First-principles data

Q: What does HSE06 ΔSCF on r²SCAN geometries give for a Zn atom (neighbours O at 1.87, 1.88 and 1.92 Å; nearest metal In at 3.02 Å; 2.2 Å from the defect) at an O vacancy (charge +2; the missing O was bonded to 1 In, 1 Ga and 1 Zn; nearest metals In at 2.2 Å, Zn at 2.2 Å, Ga at 2.8 Å, Zn at 3.1 Å and In at 3.5 Å) in amorphous InGaZnO4 of low density (5.24 g/cm³) (remark: not checked against measurements; a learned potential made the glass; includes a lasting rearrangement of the glass; without the cell's charged background, about 0.2 eV higher per unit of positive charge)?
A: The ΔBE(Zn 2p) relative to the Zn mean in the defect-free film is 0.82 eV.